DFT results

t-HfO₂:Sc (P42/nmc) with 12.5% Sc on the cation sublattice and 3.12% charge-compensating V_O on the O sublattice, lattice-matched to the polar phase's (111) plane under 0% biaxial strain, own minimum-energy orientation, cation disorder from a single Hf₂₈Sc₄O₆₂ SQS; r2SCAN+rVV10 (remark: the tetragonal cell is distorted, and is tetragonal only on average); mean qB(Sc): 2.11 e; mean qB(Hf): 2.73 e; mean qB(O): -1.37 e
the reaction cyclo[CH(O)CHCH2CHCHCH]* + O* → cyclo[CCH(O)CHCHCHCH2]* + OH* on Rh(211); optB88-vdW//rev-vdW-DF2 (remark: not checked against measurements); ΔrE for separately adsorbed species: -0.31 eV
one Sr atom on free-standing graphene with a divacancy; r2SCAN+rVV10 (remark: not checked against measurements; assumes that the spin changes freely); activation energy for penetration of the sheet from the site where it lands: 4.55 eV
surface reaction MoOCl₄* + Si* → MoOCl₃* + SiCl* on the Si-terminated Mo₅Si₃(110) surface; rev-vdW-DF2; TS Mo···Cl distance (bond cleavage): 3.04 Å; length of the forming Cl-Si bond in the transition state: 2.20 Å; modulus of the imaginary harmonic frequency of the transition structure on a rigid slab: 96 cm⁻¹; q_Bader(ads) at the TS: -1.74 e; zero-point energy correction to the forward activation energy: -0.02 eV
gaseous ZrCl2(OiPr)⁻, singlet, anion of: dichloro(isopropoxo)zirconium; ωB97X-D3(BJ); zero-point energy: 2.714 eV
bare CoSi2(111), ending in a Si-Co-Si trilayer, surface Si atom (bonded to 3 Co and 3 Si, and to O of the adsorbate; 0.1 Å above the adsorbate-free surface's top heavy atom) beside intact adsorbed acetone, coverage 0.91 per nm²; r2SCAN on r2SCAN+rVV10 geometries (remark: a bond of the surface opens); Si Bader charge (ground state): 1.17 e; Bader charge on Si in the core-hole state, including the charge of the hole: 0.34 e
C [Fd-3m], Ca on C's site, charge -2, no free-carrier scattering, 1e20 defects/cm³; PBEsol (partly with r2SCAN force constants) + T-matrix and Boltzmann transport (remark: the same calculation in r2SCAN missed its lab check on dopants that give free carriers; from a small supercell, whose images affect the defect strongly); mode-averaged phonon scattering rate at 4 THz due solely to defect-induced mass disorder: 0.29 ns⁻¹; mode-averaged phonon scattering rate at 6 THz due solely to defect-induced mass disorder: 1.9 ns⁻¹; mode-averaged phonon scattering rate at 8 THz due solely to defect-induced mass disorder: 9.0 ns⁻¹; mode-averaged phonon scattering rate at 12 THz due solely to defect-induced mass disorder: 170 ns⁻¹; mode-averaged phonon scattering rate at 16 THz due solely to defect-induced mass disorder: 110 ns⁻¹; mode-averaged phonon scattering rate at 24 THz due solely to defect-induced mass disorder: 71 ns⁻¹
Nb + Os system (two neutral atoms in free space), lowest electronic state found, head-on collision, vs. center-of-mass energy; scalar-relativistic Hartree-Fock (remark: not checked against measurements; lacks spin-orbit coupling, which matters here); r_min(E = 3 eV): 1.843 Å; r_min(E = 10 eV): 1.606 Å; r_min(E = 30 eV): 1.397 Å; r_min(E = 100 eV): 1.163 Å